DFT results

* tetragonal Ba2Cl2MgTe2 [I4/mmm, tetragonal]: PBEsol bulk modulus 30 GPa